First-principles data

At the PBEsol+DMFT level, trigonal V3MnGa2C2 (P3m1) shows a largest lasting moment of a d shell in the paramagnet of 1.588 μB and a largest instantaneous moment of a d shell of 2.445 μB.

According to DFT (PBEsol), neutral Y on the Zn site (YZn) in tetragonal Y2FeZnC (P4/mmm) (30 atoms/cell) has a density of states within about 0.4 eV of the Fermi level of 0.601 states/eV per atom, a spin polarisation near the Fermi level of 1.30 % and a largest spin moment on one atom of 0.319 μB.

According to optB88-vdW, the (100) surface of RhPtNi2 (I-4m2) (3.6 Å film) has a work function of 5.18 eV.

At the hybrid DFT (HSE06) level, trigonal PdTe2 (P-3m1) shows a density of states within about 0.4 eV of the Fermi level of 0.356 states/eV per atom.

At the DFT (r2SCAN) level, the tetragonal VRhNiZn (110) surface (P4mm) (t_film = 7.7 Å) shows a mean distance to the nearest neighbour of 2.438 Å, a distance between the film's outermost nuclei of 6.088 Å and a shortest distance between two atoms of 2.399 Å.

At the DFT (LDA) level, the (311) surface of fluorite-type PtSn2 (Fm-3m) (3.9 Å film) (remark: doubtful: it includes the strain energy of another functional's geometry) shows a surface energy of 1.17 J/m2.

According to DFT (r2SCAN), Zn substituting for Cu in AgCuInGaSe4 (I-4) (1 in 4) has a substitution energy of 0.11 eV.

According to r2SCAN+SOC, In substituting for Mg (next to 4 Mg and 12 Zn) in Mg3TiZn8 (P3m1) (1 in 9) has a density of states within about 0.4 eV of the Fermi level of 0.469 states/eV per atom.

At the BLYP level, a (001) slab of SrS (thickness of about 15 Å, with substitution of the outermost Sr by Zn) shows a computed smallest direct gap of 0.519 eV.

According to DFT (r2SCAN), the cubic TiNbVSn (110) surface (F-43m) (t_film = 6.8 Å) (remark: doubtful) has a surface energy of 1.85 J/m2.

According to DFT (r2SCAN), a neutral In vacancy (site 1 of 6) in In6AlP5Sb2 (P1) (28-atom cell) has a mean outward shift of the defect site's first shell of neighbours of -0.388 Å and a largest shift of a host atom of 0.756 Å.

According to r2SCAN+rVV10, the (110) surface of Hf3TaNi2 (Fmm2) (4.4 Å film) has a work function of 3.95 eV.